trigonal Ga5Al3N6As2 (space group P3m1), neutral As on the Ga site (site 5 of 5), calculated in a cell of 48 atoms by DFT-PBEsol -> density of states within about 0.4 eV of the Fermi level 0.096 states/eV per atom
monoclinic Y3Cu4Zn2 (space group C2/m) by DFT-PBEsol -> volume 18 Å³ per atom
MgPdAuZn, (110) film, about 13 Å thick, with Ag for the outermost Au by BEEF-vdW -> density of states within about 0.2 eV of the Fermi level 0.386 states/eV per atom
BaMgBiF (space group P4/nmm), Fe substituting for Mg, 1 in 8 by r²SCAN+rVV10 -> net spin moment of the cell 4 μB, largest spin moment on one atom 3.416 μB
Mg3WO6 (space group R-3), Mo substituting for W (site 1 of 2), 1 in 4 by HISS -> calculated widest gap near the Fermi level 4.753 eV, calculated gap between filled and empty levels 4.753 eV
monoclinic Zr3Ga7 (100) (space group C2/m), slab thickness = 15.0 Å by WC -> density of states within about 0.2 eV of the Fermi level 0.412 states/eV per atom
rhombohedral K2InBiCl6 (space group R3), Ba at the K position (site 2 of 2), 1 out of 8 by r²SCAN+D3(BJ) -> substitution energy -0.5 eV
Mg3Y3PtPd2 (space group P-62m), (10-10) surface, 19.0 Å film by DFT-PBEsol -> calculated band gap 0.0 eV
Sn6Ge7Si3 (space group Pm), neutral Sn vacancy (site 2 of 6), 32-atom cell by DFT-r2SCAN -> mean outward shift of the defect site's first shell of neighbours -0.720 Å, largest shift of a host atom 2.356 Å
CaMgAuAl (space group C2/m) by PET-MAD-S 1.6 (machine-learned potential) -> volume 22 Å³ per atom
triclinic Ag7Cu (space group P-1), neutral vacancy on the Ag sublattice (site 4 of 4), Cu-rich environment, 24 atoms per supercell by DFT-PBEsol -> formation energy 1.1 eV
Au3In4Sn2 (space group P-3m1), neutral Sn vacancy, 36-atom cell by r²SCAN+SOC -> density of states within about 0.4 eV of the Fermi level 0.362 states/eV per atom